Computed values

* Ba$_{2}$SrAg$_{3}$In$_{9}$ in Fmm2, no. 42: rev-vdW-DF2 average DOS within approximately ±0.4 eV of the Fermi level 0.435 states/eV per atom
* VMo2Si3C6 in P3m1: DFT (r2SCAN) average DOS within approximately ±0.4 eV of the Fermi level 0.299 states/eV per atom
* Au$_{2}$CuAlTe$_{4}$ in P1, no. 1: rev-vdW-DF2 average DOS within approximately ±0.4 eV of the Fermi level 0.522 states/eV per atom
* TiWNi$_{2}$Si$_{2}$ in P2$_{1}$/m, no. 11, under 5 GPa: DFT (r2SCAN) average DOS within approximately ±0.4 eV of the Fermi level 0.578 states/eV per atom